First-principles data

Calculations on Sb substituting for Se (next to 2 Ta and 1 Zr) in a sheet of HfZrTaSe6 (1 in 18) with PW91 (remark: doubtful: it includes the strain energy of another functional's geometry) yield a substitution energy of 1.9 eV.
Calculations on an Au_Ni center in Y2PdNiBi2 (space group R3m) (1 in every 4 substituted) with r2SCAN meta-GGA yield a substitution energy of 0.1 eV.
With MACE-MPA-0 (machine-learned potential), we obtain for an As_S center (next to 6 Sn) in ordered PbSnS1.5Se0.5 (space group R3m) (1 in every 12 substituted) a substitution energy of 0.9 eV.
With SevenNet-0+D3(BJ) (machine-learned potential), we obtain for a Ge_Sb center (next to 2 Se and 4 Te) in ordered Sb2Se0.5Te2.5 (space group P-1) (1 in every 12 substituted) a substitution energy of 0.1 eV.
With r2SCAN meta-GGA, we obtain for an O_N center in Hf3ZnN (space group Cmcm) (1 in every 6 substituted) a substitution energy of -1.3 eV.
Calculations on a S_C center (site 2 of 2) in Si4CGe3 (space group Pm) (1 in every 4 substituted) with r2SCAN meta-GGA (remark: doubtful: it includes the strain energy of another functional's geometry) yield a substitution energy of -1.2 eV.
Calculations on a Sn_In center in ordered In0.5Ga0.5Sb0.5As0.5 (space group R3m) (1 in every 7 substituted) with PET-MAD-S 1.6 (machine-learned potential) yield a substitution energy of 0.4 eV.
Calculations on S substituting for As (site 1 of 2) in Al5PAs2Sb2 (space group P1) (1 in 6) with DFT-LDA (remark: doubtful: it includes the strain energy of another functional's geometry) yield a substitution energy of 0.0 eV.